GaAl7O12 (space group R-3), electrons by HSE06 + spin-orbit coupling => S (900 K, doping 1e+18 cm⁻³) -520 μV K⁻¹, S (900 K, doping 1e+19 cm⁻³) -324 μV K⁻¹, S (900 K, doping 1e+20 cm⁻³) -145 μV K⁻¹
SrRuN3 (space group P2/m, no. 10) by r2SCAN => avg. on-site spring constant k of Sr 91 N/m, avg. on-site spring constant k of Ru 337 N/m, avg. on-site spring constant k of N 380 N/m
SnTeSe4 (space group P2/m, no. 10) by r2SCAN + spin-orbit coupling (remark: The undoped crystal's own electrons and holes change the coefficient by 10 μV/K or more up to 10²⁰ per cm³ at 300 K, up to 10²⁰ at 600 K and up to 10²¹ at 900 K, and the second set's often at heavier doping and lower temperature too. Those values hang on the overlap, and on giving electrons and holes the same relaxation time. r2SCAN can close a real gap. HSE06 gives these bands a gap of 0.22 eV) => intrinsic conductivity per unit relaxation time (σ/τ) at T = 300 K 2.8 ×10¹⁸ per Ω m s, intrinsic conductivity per unit relaxation time (σ/τ) at T = 600 K 6.1 ×10¹⁸ per Ω m s, intrinsic conductivity per unit relaxation time (σ/τ) at T = 900 K 10 ×10¹⁸ per Ω m s
SrAlGeF (space group P4/nmm, no. 129), conduction electrons by HSE06 + spin-orbit coupling => maximum S²σ/τ at 300 K 3.7 ×10¹⁰ W/(m K² s), maximum S²σ/τ at 600 K 14 ×10¹⁰ W/(m K² s), maximum S²σ/τ at 900 K 27 ×10¹⁰ W/(m K² s)